First-principles data

| compound | system | theory | CBM depth below vacuum [eV] |
|---|---|---|---|
| gallium monophosphide | 2D sheet | GGA-PBE | 4.12 |